Computed values

Compound, Case, Functional, Remark, Nuclear quadrupole coupling constant C_Q of ⁷¹Ga [MHz]
underdense amorphous InGaZnO4 of density 5.53 g/cm³, "Ga atom (bonded to 4 O; to 5 O without the defect; 2.80 Å from the defect) at an O vacancy holding two H (charge +2; as one H on metal and a hydroxyl; the missing O was bonded to 1 Ga and 2 Zn; nearest metals Ga at 2.1 Å, Zn at 2.2 Å, Zn at 2.5 Å, Zn at 3.3 Å and Ga at 3.9 Å)", LAK on r2SCAN geometries, such values missed their lab check; a learned potential made the glass, 19.7